compound, space group, theory, result
Ba3FeF9, Pnma, r²SCAN+U, electron effective mass along the b axis 30 m_e
LaInS₃, "P2₁/m, #11", DFT (r2SCAN), electron effective mass along the b axis 0.45 m_e; effective mass mn* for electrons 3° away from the c axis 0.70 m_e; CB effective mass me* at 3° from the a* direction 1.1 m_e
OF₂ (oxygen difluoride), "Pnma, #62", r²SCAN+rVV10, electron effective mass me* along the a direction 1.6 m_e; effective electron mass in the c direction 2.4 m_e; electron effective mass along the b axis 4.2 m_e
La₃O₃(PO₄), "C2/m, #12", DFT (r2SCAN), electron effective mass me* at 5° from a 0.98 m_e; electron effective mass along the b axis 0.99 m_e; effective mass of electrons at an angle of 5° to the normal of the ab plane 1.1 m_e
Na₅At₄Cl, "I4/mmm, #139", r²SCAN+rVV10, in-plane electron effective mass m*ab 0.24 m_e; effective electron mass in the c direction 0.25 m_e
Mg₂CrV₃O₁₁, "P1̄, #2", r²SCAN+U, electron effective mass at 9° from [11̄0] 3.8 m_e; electron effective mass at 13° from [110] 6.1 m_e; effective mass of electrons at an angle of 3° to the normal of the ab plane 41 m_e
CdNi₄O₈, "R3̄m, #166", r²SCAN+U, in-plane electron effective mass m*ab 1.1 m_e; effective electron mass in the c direction 2.3 m_e
Tl₃NdY₂Se₆, "C2/m, #12", r²SCAN+rVV10, electron effective mass me* along the a direction 0.52 m_e; electron effective mass along the b axis 0.58 m_e; effective electron mass along c* 6.0 m_e